First-principles data

* CoCdAs (P4/nmm, No. 129), (100)-oriented surface, film 4.0 angstroms in thickness: GGA-PBEsol work function 4.52 eV